Computed values

When a (10-10)-oriented surface of yttrium zirconium nitride Y2ZrN3 (P-3m1) (thickness t = 8.7 Å) is calculated with r2SCAN+SOC, the D(E) averaged from about 0.2 eV below to about 0.2 eV above E_F is 0.338 states/eV per atom.